Simulation summary

formula	space group	functional	result	expt.
hexagonal SiC	P-6m2	DFT-LDA	shear modulus (Hill average) 170.0 GPa; Young's modulus (Hill average) 400.4 GPa; elastic constant C11 499.7 GPa; elastic constant C12 89.02 GPa; elastic constant C13 31.67 GPa	SiC (phase not stated): shear modulus = 192 GPa (ceramic, armour-grade tile, density 3.154 g/cm3, ultrasonic), Young's modulus = 450 GPa (approximate)
Y2Ge2O7	C2/m	PET-OMAD-S (machine-learned potential)	shear modulus (Hill average) 45.70 GPa; Young's modulus (Hill average) 122.2 GPa; Poisson's ratio (Hill average) 0.338; longitudinal speed of sound in a polycrystal 6.302 km/s; transverse speed of sound in a polycrystal 3.120 km/s; elastic Debye temperature 432.7 K	-
monoclinic Pt6Mo2W	C2/m	EAM (force field)	shear modulus (Hill average) 26.62 GPa; Young's modulus (Hill average) 76.51 GPa	-
Janus SnSSe	-	PBE+D3(BJ)	shear modulus (Hill average) 21.63 GPa; Young's modulus (Hill average) 53.95 GPa; elastic constant C11 114.5 GPa; elastic constant C12 30.95 GPa; elastic constant C13 15.86 GPa	-
tetragonal RuZrSr3O7	I4mm	SevenNet-0 (machine-learned potential)	shear modulus (Hill average) 58.85 GPa; Young's modulus (Hill average) 152.6 GPa; elastic constant C11 226.1 GPa; elastic constant C12 56.60 GPa; elastic constant C13 83.26 GPa; elastic constant C33 227.1 GPa	-
orthorhombic B3P2Sb	Imm2	DFT (PBE)	shear modulus (Hill average) 127.2 GPa; Young's modulus (Hill average) 291.3 GPa; Poisson's ratio (Hill average) 0.145; Vickers hardness (empirical estimate) 19.21 GPa; longitudinal speed of sound in a polycrystal 8.361 km/s	-
tetragonal HgCu2SiSe4	I-4	MACE-MPA-0+D3(BJ) (machine-learned potential)	shear modulus (Hill average) 18.32 GPa; Young's modulus (Hill average) 50.24 GPa; elastic constant C11 81.80 GPa; elastic constant C12 56.73 GPa; elastic constant C13 57.75 GPa; elastic constant C33 76.05 GPa	-
rock-salt ScN	Fm-3m	PET-MAD-S 1.6 (machine-learned potential)	shear modulus (Hill average) 171.0 GPa; Young's modulus (Hill average) 400.3 GPa; elastic constant C11 425.1 GPa; elastic constant C12 91.19 GPa; elastic constant C44 173.8 GPa; Poisson's ratio (Hill average) 0.171	-
hexagonal NiPtFe6	P-6m2	MACE-MPA-0 (machine-learned potential)	shear modulus (Hill average) 27.99 GPa; Young's modulus (Hill average) 78.72 GPa; elastic constant C11 178.1 GPa; elastic constant C12 154.6 GPa; elastic constant C13 83.35 GPa; elastic constant C33 258.4 GPa	-
diamond-cubic Ge	Fd-3m	DFT-LDA	shear modulus (Hill average) 54.95 GPa; Young's modulus (Hill average) 131.7 GPa; elastic constant C11 127.7 GPa; elastic constant C12 45.17 GPa; elastic constant C44 66.55 GPa	shear modulus = 52 GPa (diamond cubic, 300 K, square root of c44(c11-c12)/2 from single-crystal constants), Young's modulus = 141 GPa (orientation average), C11 = 128.9 GPa (cubic, single crystal), C12 = 48.23 GPa (single crystal, 298 K), C44 = 67 GPa (cubic, single crystal, 298 K, adiabatic)
trigonal ZnMgSe2	P3m1	MACE-MPA-0 (machine-learned potential)	shear modulus (Hill average) 20.26 GPa; Young's modulus (Hill average) 53.58 GPa; elastic constant C11 79.62 GPa; elastic constant C12 39.74 GPa; elastic constant C13 30.79 GPa; elastic constant C33 90.63 GPa	-
monoclinic TaTiHf2O8	P2	CHGNet 0.3.0 (machine-learned potential)	shear modulus (Hill average) 26.00 GPa; Young's modulus (Hill average) 73.69 GPa; Poisson's ratio (Hill average) 0.417; longitudinal speed of sound in a polycrystal 4.994 km/s; transverse speed of sound in a polycrystal 1.883 km/s; elastic Debye temperature 267.4 K	-